Simulation summary

With r2SCAN+rVV10, we obtain for Ba2P7Br (P21/m) an average Bader charge of Ba of 1.48 e, an average Bader charge of P of -0.31 e and an average Bader charge of Br of -0.78 e. Calculations on Sc6SbAs2S3 (C2/m) with r²SCAN yield an average Bader charge of Sc of 1.64 e, an average Bader charge of Sb of -1.55 e, an average Bader charge of As of -1.79 e and an average Bader charge of S of -1.57 e.